First-principles data

| formula | case | method | remark | result |
|---|---|---|---|---|
| amorphous InGaZnO4 with 6.9 OH per nm² | reaction O-H* + SiH3(NiPr2) → O-SiH3* + HNiPr2 (first ligand exchange), 1.16 nm² cell | r2SCAN+rVV10 | not checked against measurements; one patch of a glass that a learned potential made; the by-product is still bonded | reaction energy from separated reactants to adsorbed products, before desorption -1.29 eV; energy required to desorb the gaseous product 0.52 eV |
| SnCl4 adsorbed on amorphous HfO2 with 6.7 OH per nm² | coverage 0.84 per nm², intact | ωB97M-V//r2SCAN+rVV10 | not checked against measurements; one small patch, and a learned potential made the glass | E<sub>slab</sub>+ads − E<sub>slab</sub> − E<sub>ads</sub>,free -2.18 eV |
| surface of dried amorphous SiO<sub>2</sub>, with exposed Si atoms under strain and 1.4 free OH per square nanometre | surface Si atom (bonded to 4 O, and to O of the adsorbate; 1.5 Å below the adsorbate-free surface's top heavy atom) beside intact adsorbed HCOOH, coverage 0.69 per nm² | r2SCAN ΔSCF on r2SCAN+rVV10 geometries | its lab check passed, but had no case like this; one small patch, and a learned potential made the glass; the surface is metastable, as it has a lower form; at best metastable, as a reacted form is lower | BE(Si 2p3/2) relative to E<sub>vac</sub> of the surface prior to adsorption (single-line experimental calibration) 109.67 eV; Si 2p3/2 core-level shift with respect to the substrate line 0.86 eV; initial-state contribution to the substrate-referenced silicon 2p3/2 binding-energy shift 1.05 eV; final-state contribution to the Si 2p3/2 core-level shift relative to the substrate peak -0.19 eV |
| Si (Fd-3m) substitutionally doped with 1.5×10²¹ cm⁻³ Ga (3.12 at.%) | periodic array of neutral dopants, at the undoped r2SCAN lattice, no spin-orbit coupling | r2SCAN meta-GGA | not checked against measurements | Ω<sub>cell</sub> × rms hole–dopant matrix element M<sub>kk</sub>′ for k and k′ 0.82 Å⁻¹ apart at 0.32 eV from the band edge 97 eV Å³ |
| conversion of one Mo(CH<sub>2</sub>CHCHCH<sub>2</sub>)<sub>3</sub>(g) with 3 CH<sub>3</sub>CH<sub>2</sub>OH(g) to Mo(s), releasing 3 CH<sub>3</sub>CHO(g) and 6 C<sub>2</sub>H<sub>4</sub>(g) | - | RPBE//rev-vdW-DF2 | this method missed its lab check, putting depositions too far uphill | electronic reaction energy ΔE<sub>r</sub> 0.99 eV; reaction free energy at 200 °C with each gas at 1 bar -3.75 eV; reaction free energy at 300 °C with each gas at 1 bar -4.63 eV; reaction free energy at 400 °C with each gas at 1 bar -5.49 eV |
| bare Ru(0001) | bis(ethylcyclopentadienyl)ruthenium adsorbed on a full inhibitor layer of diethyl disulfide (bound by Et2S2 → 2 C2H5S*; 2.5 per nm²), 1.57 nm² cell | r2SCAN+rVV10 | not checked against measurements | E<sub>ads</sub> of the molecule (negative = bound) -0.61 eV |
| elemental silicon | Sb<sub>Si</sub>-Cl<sub>i</sub> associate, net spin 1 μB at charge +1 and 0 μB at charge 0, in a metastable form at charge 0 | HSE06 hybrid DFT | one charge is never the lowest (negative U); the pair isn't bound at some charges; one vibration describes it poorly; such values missed their lab check | Huang–Rhys factor in charge state +1, starting from the geometry of charge state 0 19; effective phonon energy ħΩ in charge state +1, along the +1/0 configuration coordinate 14 meV; Huang–Rhys factor in charge state 0, starting from the geometry of charge state +1 18; effective phonon energy ħΩ in charge state 0, along the +1/0 configuration coordinate 15 meV; emission linewidth at 0 K for electron capture by the +1 charge state 0.04 eV; luminescence band width at 0 K for capture of a hole by the defect with charge 0 0.07 eV |
| the reaction Al(CH2CHCH2)I* → AlI* + CH2CHCH2* on Al/Ir-terminated IrAl(110) | - | optB88-vdW//rev-vdW-DF2 | the same calculation in rev-vdW-DF2 missed its lab check | activation barrier relative to the adsorbed reactant 0.39 eV |
| substitutional As at the Mo site 4.1 Å below the Si-terminated Mo<sub>3</sub>Si(110) surface | - | BEEF-vdW on rescaled rev-vdW-DF2 geometries | the same calculation in rev-vdW-DF2 missed its lab check on pure metals | substitutional incorporation energy (As source: gaseous AsH<sub>3</sub> minus 3/2 H<sub>2</sub>, Mo sink: crystalline Mo) 1.11 eV |